Simulation summary

Calculations on TiAl3C3 [P63/mmc] with DFT (r2SCAN) yield a wavelength (dip in reflectance) of 490 nm and a reflectance (dip in reflectance) of 25 %.
With DFT (r2SCAN), we obtain for orthorhombic ZrScAgS₄ [#74] an electron density of states mass of 0.43 m_e, an effective density of conduction states at 300 K of 7.2e+18 per cm³, a distance to the next conduction band of 0.10 eV, a hole mass of 0.64 m_e, a hole density of states mass of 0.84 m_e and an effective density of valence states at 300 K of 1.9e+19 per cm³.
Calculations on half-Heusler CoMnSb [#216] with DFT (r2SCAN) yield a plasma frequency of 3.70 eV, a rms Fermi velocity of 3.58 ×10⁵ m/s, a resistivity times mean free path of 13.8 ×10⁻¹⁶ Ω m² and a spin polarisation of current of 70 %.
With r2SCAN shifted to the HSE06 gap + SOC, we obtain for monoclinic ordered WSe₀.₅S₁.₅ [#6] a calculated onset above band gap of 0.54 eV, an onset of direct absorption at 10 per μm of 2.42 eV, a direct absorption at 589 nm of 6.3 per μm and an efficiency of an ideal solar cell 0.5 μm thick by direct absorption of 16.5 %.